When Al₂Ni (No. 164) is calculated with GGA-PBE, the average volume per atom is 13.9 A^3/atom.
When Nb₂Ta₂CN₃ (No. 139) (pressurized to 7.5 GPa) is calculated with r²SCAN, the average volume per atom is 10.6 A^3/atom.